Within r2SCAN+rVV10, Cl_{S} in galena (PbS) in Fm-3m is found to have a Bader charge of the Cl atom (defect charge +1) of -0.72 e.